First-principles data

| crystal | space group | case | theory | remark | principal ¹⁷O hyperfine value (smallest in size) [MHz] | principal ¹⁷O hyperfine value (middle in size) [MHz] | principal ¹⁷O hyperfine value (largest in size) [MHz] | core-polarization part of the isotropic ¹⁷O hyperfine coupling [MHz] |
|---|---|---|---|---|---|---|---|---|
| α-Al2O3 | R-3c | P on O's site, charge 0, spin 1/2, about C2 symmetry, nucleus: O with 4 Al at 1.87 to 1.98 Å, 2.76 Å from the atom with the most spin, mean of 2 alike | HSE06 | - | -35.9 | -36.0 | -63.0 | 6.77 |
| monoclinic HfO2 | P21/c, monoclinic | point defect As_Hf, charge -2, spin 1/2, about C1 symmetry, nucleus: O with 3 Hf at 2.05 to 2.14 Å, 2.37 Å from the atom with the most spin | HSE06 | this charge is never the stable one | -20.7 | -21.3 | -36.8 | 3.50 |
| alpha-quartz SiO2 | - | nearest-neighbor Cu_i–Al_Si pair, charge -1, spin 1/2, about C2 symmetry, nucleus: O with 2 Si at 1.60 to 1.72 Å, 2.54 Å from the atom with the most spin, mean of 2 alike | HSE06 | this charge is never the stable one | -95.4 | -96.5 | -169 | 18.7 |